Within HISS, Ta5WTi4 in P4/mmm (at 3 GPa) is found to have a DOS within ~0.2 eV of EF of 1.388 states/eV per atom.